First-principles data

VV (q = 0) in zinc-blende SiC with Ge in three cap positions and strain components (+2%, +2%, +2%) was studied in VASP (PBE, k-mesh), where its zero-phonon line equals 0.8429 eV, its Huang-Rhys factor S equals 0.912 and its Stark dipole along z equals -2.66 D.